First-principles data

We ran r²SCAN on tetragonal Al$_5$CoIr$_4$ (P4/mmm) (+1.2% biaxial strain in the (001) plane) and found that its near-Fermi-level density of states (DOS, window half-width ≈ 0.2 eV) is 0.166 states/eV per atom, its spin polarization near the Fermi level is 26.83 %, its highest spin magnetic moment among all atomic sites is 0.795 μ_B, its strain energy is 4.880 meV per atom and its average in-plane normal stress (+ tensile, − compressive) is 5.158 GPa.